Calculated properties

Formula; Symmetry; Theory; Remark; Magnetic moment per atom [μB per atom]
AlLa₂O₆V; P2₁/c; r2SCAN+U; -; 0.00
Ge₂Pr₃Ru; Pnma; DFT (PBEsol); 4f moments left out; 0.00